{"formula": "cubic Ti", "sg": "Fm-3m", "xc": "LDA", "C44 [GPa]": 55.43}
{"formula": "trigonal TiCu", "sg": "P3m1", "xc": "EAM (force field)", "C44 [GPa]": 34.89, "Poisson's ratio (Hill)": 0.364, "longitudinal sound velocity vl (polycrystalline) [km s⁻¹]": 4.942, "transverse elastic wave velocity in the polycrystal [km s⁻¹]": 2.288, "Debye characteristic temperature from elastic data [K]": 309.1, "lab value": "Cu0.5Ti0.5 (alloy, amorphous): Debye temperature 326 K (calorimetric, melt-spun ribbon, from low-temperature T^3 term, pulse calorimetry); TiCu (amorphous): Poisson's ratio 0.36 (293 K)"}
{"formula": "AuInS2", "sg": "P3m1", "xc": "MACE-MPA-0 (machine-learned potential)", "C44 [GPa]": 2.49}
{"formula": "trigonal In₂AlAs₃", "sg": "P3m1", "xc": "SevenNet-l3i5+D3(BJ) (machine-learned potential)", "C44 [GPa]": 20.15, "Poisson's ratio (Hill)": 0.324, "Vickers hardness (empirical model) [GPa]": 3.586, "longitudinal sound velocity vl (polycrystalline) [km s⁻¹]": 4.267, "transverse elastic wave velocity in the polycrystal [km s⁻¹]": 2.179, "Debye characteristic temperature from elastic data [K]": 243.4}